DFT results

Formula  Space group  Case  Theory  Remark  Result
Br1 In1 Se1  P6₃mc, #186  -  PBEsol+D3  -  orientationally averaged effective hole mass (harmonic average) 0.892 m_e
C2H2Cl4  P21/c  -  LAK  doubtful  orientationally averaged effective hole mass (harmonic average) 2.778 m_e
Na2 P1 Rb1  Pmmn, #59  -  r2SCAN meta-GGA  doubtful  orientationally averaged effective hole mass (harmonic average) 1.330 m_e
BiCuO2  R-3m  -  GAM  -  orientationally averaged effective hole mass (harmonic average) 1.599 m_e; VRH shear modulus G 23.35 GPa; Hill-averaged Young's modulus 64.38 GPa; elastic tensor component C11 122.9 GPa; elastic tensor component C12 53.27 GPa
Ba1 F1 Sb1 Se2  P2₁/c, #14  -  r²SCAN+D3(BJ)  -  orientationally averaged effective hole mass (harmonic average) 2.119 m_e
C2 N2 Se4  P2₁/c, #14  -  rVV10  -  orientationally averaged effective hole mass (harmonic average) 1.290 m_e; VRH shear modulus G 3.59 GPa; Hill-averaged Young's modulus 9.75 GPa; νH 0.359
C₆H₁₂O₆Re₂S₂  P-1, #2  at 4 GPa  r²SCAN+rVV10  doubtful  orientationally averaged effective hole mass (harmonic average) 3.240 m_e
ordered Cd₀.₇₅Zn₀.₂₅Se  R3m, #160  -  SCAN  -  orientationally averaged effective hole mass (harmonic average) 0.230 m_e